HSE06+D3(BJ) run on V2CAsP (P2/m, monoclinic) (remark: doubtful: the cell and its end members may not have kept one structure) finished: excess enthalpy over a mechanical mixture of R-3m V2CAs2 and R-3m V2CP2 = 0.974 meV atom⁻¹